First-principles data

BLYP predicts that a (111) film of Au (about 12 Å thick) has a work function of 5.36 eV.

PBE gives In₄AsN₃ (space group P-43m, No. 215) a density of 6.303 g/cm³, a mean distance to the nearest neighbour of 2.283 Å, a lattice constant a of 5.335 Å, a mean distance from N to its 4 nearest neighbours of 2.249 Å and a mean distance from As to its 4 nearest neighbours of 2.520 Å.

LDA gives a film, in (001) orientation, of ThGe₂ (with a thickness of about 10 Å) a work function of 3.78 eV.

PBEsol predicts that CoCuAl₄ (space group P4/mmm, No. 123) has a lattice constant a of 4.129 Å, a lattice constant c of 5.354 Å, a density of 4.191 g/cm³, a mean distance to the nearest neighbour of 2.444 Å and a mean distance from Co to its 10 nearest neighbours of 2.483 Å.

r²SCAN gives neutral V_Se in rock-salt MgSe (space group Fm-3m, No. 225) (54-site supercell, μ_Se at the Se-rich limit) a formation energy of 4.49 eV.

PBEsol predicts that the (010) surface of HfTiSi2 (space group P21/m) (3.7 Å film) has a density of states within about 0.2 eV of the Fermi level of 0.745 states/eV per atom.

PBEsol predicts that a B20 PtAl(110) slab (10.3 Å thin film) has a surface energy of 1.98 J/m².

PBE predicts that the (11-20) surface of Al5P2As3 (space group R3m) (6.0 Å film) has a surface energy of 0.81 J/m².

LDA predicts that a CrAu₄(110) slab (space group I4/m, No. 87) (13.9 Å thin film) has a density of states within about 0.2 eV of the Fermi level of 0.539 states/eV per atom, a spin polarisation near the Fermi level of 36.41 % and a largest spin moment on one atom of 3.493 μB.

r²SCAN predicts that the (110) surface of MnCo3 (space group Pmmm) (6.1 Å film) has a net magnetic moment of 2.27 μB per atom.

PBE predicts that MgCdTiSnO₆ (space group R3, No. 146) (remark: doubtful: it includes the strain energy of another functional's geometry) has an energy of mixing from Cd2TiSnO6 and Mg2TiSnO6 in the R3 structure of 8.314 meV/atom.

PET-MAD-S 1.6 (machine-learned potential) predicts that ZrS₂ (space group P2₁/c, No. 14) has a volume of 20.9 Å³ per atom.

PBE predicts that an ordered Ge₀.₅Si₀.₅O₂(100) slab (space group P2₁, No. 4) (8.8 Å thin film) has a surface energy of 0.86 J/m².

WC predicts that a free-standing 2D crystal of VCrCl₆ (remark: doubtful: it includes the strain energy of another functional's geometry) has an energy of mixing from CrCl3 and VCl3 as such sheets of 14.10 meV/atom.

HSE06 predicts that Mg₅ZnCdSe₇ (space group Imm2, No. 44) has a calculated band gap of 1.18 eV.

PBEsol gives a neutral Al-on-Pt antisite in PtInAl (space group F-43m) (24-atom cell) a density of states within about 0.4 eV of the Fermi level of 0.369 states/eV per atom.